Calculations on a (110) thin film of AsIn (about 9 Å thick, with P for the outermost As) with HSE03 yield an ionization potential of 5.38 eV.

With MS2, we obtain for a nanosheet of germanane (GeH) (P-3m1) (3 layers) an ionization potential of 5.09 eV.

Calculations on the (100) surface of Ge4Si (C2/m) (17.4 Å film, hydrogen-capped) with WC yield an ionization potential of 4.34 eV.

With DFT-r2SCAN, we obtain for the (10-10) surface of KMgSb (P63mc) (8.3 Å film) an ionization potential of 2.65 eV.